First-principles data

formula & system & theory & remark & A$_{iso}$(¹⁸¹Ta) [MHz] \\
\hline
α-aluminium oxide & Ta$_\text{i}$, charge +2, spin 1/2, about Ci symmetry, nucleus: Ta with 6 O at 2.08 to 2.11 Å and 2 Al at 2.33 Å, part of the defect and with the most spin & HSE & transition-metal guests' couplings missed their lab check; this charge is never the stable one; much of the isotropic part may be the PAW potential's error; the PAW potential made test molecules' isotropic parts too large; the orbital term is left out, and may be large; the isotropic part lacks core polarization; in a test radical the isotropic part was over 25% off the all-electron value & -524 \\
baddeleyite (zirconium oxide) & Ga$_\text{Zr}$-Ta$_\text{Zr}$, charge -1, spin 1/2, about C1 symmetry, nucleus: Ta with 7 O at 2.02 to 2.22 Å, part of the defect and with the most spin & DD-PBE0 on HSE06 geometries & transition-metal guests' couplings missed their lab check; much of the isotropic part may be the PAW potential's error; the PAW potential made test molecules' isotropic parts too large; the orbital term is left out, and may be large; the isotropic part lacks core polarization & -466 \\